Simulation summary

MgPuS2 in P-3m1 by DFT (r2SCAN) => net spin magnetic moment including spin–orbit interaction 1.94 μB per formula unit
Bi3TlBa2Li4 in P-4m2, #115 by r2SCAN+rVV10 => net spin magnetic moment including spin–orbit interaction 0.63 μB per formula unit
V4Hf9S in P6_3/mmc, #194 by DFT (r2SCAN) => net spin magnetic moment including spin–orbit interaction 0.06 μB per formula unit
SnZnNi14 in P4/mmm, #123 by DFT (r2SCAN) => net spin magnetic moment including spin–orbit interaction 8.04 μB per formula unit